{"compound": "alpha-cristobalite gallium phosphate", "method": "r2SCAN", "density [g/cm³]": 3.27, "energy above competing phases [meV/atom]": 8, "cohesive energy [eV/atom]": 5.20, "measured": "density 3.26 g/cm³ (orthorhombic (pseudotetragonal), metastable modification, X-ray density)"}
{"compound": "MgHfN2", "space_group": "I41/amd", "method": "r2SCAN", "density [g/cm³]": 8.61, "energy above competing phases [meV/atom]": -156, "cohesive energy [eV/atom]": 6.13}
{"compound": "tetragonal ordered Mg1.5Hg0.5Pt", "space_group": "P4/mmm", "method": "r2SCAN", "density [g/cm³]": 10.73, "energy above competing phases [meV/atom]": 4, "cohesive energy [eV/atom]": 3.51, "states at Fermi level [per eV per atom]": 0.26}
{"compound": "ilmenite nickel titanate", "space_group": "R-3", "method": "r2SCAN+U", "density [g/cm³]": 5.07, "energy above competing phases [meV/atom]": -7, "measured": "density 5.097 g/cm³"}
{"compound": "monoclinic indium niobate (InNbO4)", "space_group": "P2/c", "method": "r2SCAN", "density [g/cm³]": 6.22, "energy above competing phases [meV/atom]": -54, "cohesive energy [eV/atom]": 5.85}
{"compound": "Zr2MoPd", "space_group": "Fm-3m", "method": "r2SCAN", "density [g/cm³]": 8.71, "energy above competing phases [meV/atom]": 61, "cohesive energy [eV/atom]": 5.62, "states at Fermi level [per eV per atom]": 0.43}
{"compound": "ScInTe3", "space_group": "Cmc21", "method": "r2SCAN+rVV10", "density [g/cm³]": 5.43, "energy above competing phases [meV/atom]": 17, "cohesive energy [eV/atom]": 3.76}
{"compound": "monoclinic Sr-Zn-Sn compound SrZn2Sn2", "space_group": "P21/m", "method": "r2SCAN", "density [g/cm³]": 6.23, "energy above competing phases [meV/atom]": -1, "cohesive energy [eV/atom]": 2.65, "states at Fermi level [per eV per atom]": 0.18}
{"compound": "monoclinic silver tetrachloroaurate (AgAuCl4)", "space_group": "C2/c", "method": "optB86b-vdW", "density [g/cm³]": 5.11, "energy above competing phases [meV/atom]": -42}
{"compound": "AlTa3C2 MAX phase", "method": "r2SCAN", "density [g/cm³]": 12.45, "energy above competing phases [meV/atom]": -15, "cohesive energy [eV/atom]": 7.77, "states at Fermi level [per eV per atom]": 0.071, "measured": "density 12.2 g/cm³ (theoretical density from lattice parameters)"}
{"compound": "rhombohedral rubidium tantalate (RbTaO3)", "space_group": "R3m", "method": "r2SCAN", "density [g/cm³]": 7.88, "energy above competing phases [meV/atom]": 22, "cohesive energy [eV/atom]": 6.25}
{"compound": "cubic scandium zirconium nitride ScZr3N", "space_group": "Pm-3m", "method": "PBEsol", "density [g/cm³]": 6.00, "energy above competing phases [meV/atom]": 63, "states at Fermi level [per eV per atom]": 0.94}